Simulation summary

zircon-type yttrium vanadate, temperature: 600
functional: PBEsol
lattice thermal conductivity along c at 600 K by the Boltzmann equation in PBEsol: 5.27 W/(m K)